Crystal; System; Method; Remark; Most stable defect charge state with the Fermi energy at the amorphous Si3N4 valence-band edge [e]; Stable charge state at the CBM of amorphous Si3N4 [e]
an N vacancy with added O near the interface of SiO2 on Si3N4; 0.7 Å into the amorphous Si3N4 from interface 1; TASK; "one site in one model; shallow levels aren't counted"; 1; -1